r²SCAN molecular dynamics predicts that the recoil ejection of F from the surface of bixbyite In₂O₃(111) fluorinated with 3.4 bridging F per nm² (9.617 eV recoil of the topmost F atom (2 F-In bonds to the surface) at 50° to the outward normal, random open azimuth, 1.78 nm² supercell, 0 K, one trajectory) has a magnetic moment within the F's atomic spheres (at 8.27 fs) of 0.00 μB, a magnetic moment within the F's atomic spheres (at 16.97 fs) of 0.00 μB, a magnetic moment within the F's atomic spheres (at 28.74 fs) of 0.00 μB, a magnetic moment within the F's atomic spheres (at 41.97 fs) of 0.36 μB and a magnetic moment within the F's atomic spheres (at 58.73 fs) of 0.47 μB.
r²SCAN molecular dynamics predicts that the recoil ejection of F from the surface of fluorinated monoclinic HfO2(001), with 7.6 bridging F per nm², then modified (O replaced by 2 F: 5.7 per nm²) (kick along the outward normal to the F atom, which has 3 F-Hf bonds to the surface and lies 2.37 Å below the highest atom, 1.06 nm² cell at 0 K, one trajectory after a recoil of 16.62 eV) has a magnetic moment within the F's atomic spheres (at 44.93 fs) of 0.36 μB, a magnetic moment within the F's atomic spheres (at 55.16 fs) of 0.42 μB and a magnetic moment within the F's atomic spheres (at 67.64 fs) of 0.43 μB.